DFT results

At the r2SCAN+rVV10 level, Li2ZnSe2 (P3m1) shows a density ρ of 4.20 g/cc and a cohesive energy of 3.21 eV per atom. According to PBEsol, from the optical spectrum, ScMgAu2 intermetallic (#225) (wavelength: 633, thickness: 10) has an intraband plasma frequency of 6.55 eV. At the r2SCAN meta-GGA level, Al4GaO20Sb5 (#65) shows an average volume per atom of 10.3 Å3/atom. According to r2SCAN+rVV10, WOSBr6 (P1) has a density ρ of 4.83 g/cc and a cohesive energy of 3.22 eV per atom. According to r2SCAN+rVV10, LiMgSiPN4 (I-4) has a total magnetic moment per atom of 0.00 μB/atom. According to r2SCAN meta-GGA, OOsPPa (#129) has a calculated Eg of 0.07 eV. At the r2SCAN meta-GGA level, SrCaBeN2 (strontium calcium beryllium nitride) (#123) shows a ΔEf of -1.03 eV per atom. At the r2SCAN meta-GGA level, scheelite-type barium molybdate (#88) shows a highest hole effective mass in any crystal direction of 9.53 mₑ, an energy separation between the highest and second-highest valence bands at the VBM k-point of 0.00 eV, a smallest splitting between the lowest and next conduction bands near the conduction band minimum of 0.00 eV and a minimum energy spacing between the highest and second-highest valence bands near the band edge of 0.00 eV.